free-standing rutile (P42/mnm) SnO<sub>2</sub>(001) slab with 7 cation layers, without adsorbed species | r2SCAN+rVV10 (remark: not checked against measurements) | mean Bader charge of the cations in cation layer 1, counted inward from the surface and averaged over the two faces 2.34 e | mean Bader charge of the cations in cation layer 2, counted inward from the surface and averaged over the two faces 2.58 e | mean Bader charge of the cations in cation layer 3, counted inward from the surface and averaged over the two faces 2.60 e | mean Bader charge of the cations in cation layer 4, counted inward from the surface and averaged over the two faces 2.59 e
bare Cu(111) surface, HfCl4 adsorbed on a full inhibitor layer of pyrrole (bound by pyrrole → C4H4N* + ½ H2; 4.0 per nm²), 1.48 nm² periodic slab model | transition-state theory on optB88-vdW//r2SCAN+rVV10 (remark: not checked against measurements; the inhibitors move aside, over an unknown barrier; with estimated vibrations) | Arrhenius parameter E<sub>a</sub> of molecular desorption at 250 °C 1.06 eV | log10 of the molecular desorption rate constant in s⁻¹ at 150 °C 4.2 | log10 of the molecular desorption rate constant in s⁻¹ at 250 °C 6.6 | log10 of the molecular desorption rate constant in s⁻¹ at 350 °C 8.3
SiH2(NHtBu)2 adsorbed on fluorinated β-Ga2O3(010), with 2.9 terminal F and 8.7 bridging F per nm², coverage 0.49 per nm², reacted: split into SiC8H21N2F (with F from the surface, on Ga) and H (on Ga), 1 Si-H bond opened | HSE06-D3//r2SCAN+rVV10 (remark: not checked against measurements; the surface is metastable, as it has a lower form; other products may be lower) | reactive adsorption energy from the gas (negative if exothermic) -3.17 eV
SiH<sub>2</sub>(NH<sub>2</sub>)–NHSiH<sub>3</sub> + HF reaction in water (Si–N cleavage, cluster model of H-rich nitride or polysilazane), plus 3 explicit H2O, etchant conc. 1 M, proceeding associatively | r2SCAN-D4/SMD//B3LYP-D4 (remark: this method missed its lab check; probably overstates the barrier, as another protonated group would leave first; ωB97M-V's Si-N barriers are far below those from measured etch rates) | overall free-energy barrier ΔG‡ (25 °C, largest climb from the reactants or any earlier minimum) 49.6 kJ/mol | log10 of the reaction rate per bond in 1/s from the Eyring equation at 25 °C with 1 M etchant 4.1
the reaction Al(C2H5)F2* → AlF2* + C2H5* on Al/Rh-terminated RhAl(110) | r2SCAN+rVV10//rev-vdW-DF2 (remark: this method puts whole depositions too far uphill) | reaction energy E<sub>rxn</sub>, non-interacting separate adsorbates 0.14 eV
gaseous P(NHMe)2, name: bis(methylamido)phosphorus | ωB97M-V//ωB97X-D3(BJ) (remark: not checked against measurements) | adiabatic ionization energy (AIE) 5.46 eV
reduced-density amorphous SiO<sub>2</sub>, one Xe atom, diffusion bottleneck of a single cell, in an Si9O9 ring, centered 2.69 Å from the closest atom of the guest-free glass, closest contact d(Xe–O) = 3.06 Å | r2SCAN on r2SCAN+rVV10 geometries (remark: not checked against measurements; the glass is a bond-switching model; the top is approximate, as no saddle converged) | permeation activation energy E<sub>P</sub> (maximum along the most favorable pathway through the glass, measured from the free gas) 0.60 eV | E<sub>TS</sub> − E<sub>min</sub> for diffusion (TS: highest point of the easiest path through the glass, min: lowest-energy site) 0.68 eV
HCl/MgO(100), clean surface, coverage 0.71 per nm², reacted: split into Cl (on Mg) and H (on O), 1 Cl-H bond opened | rev-vdW-DF2//r2SCAN+rVV10 (remark: not checked against measurements) | reactive adsorption energy from the gas (negative if exothermic) -1.15 eV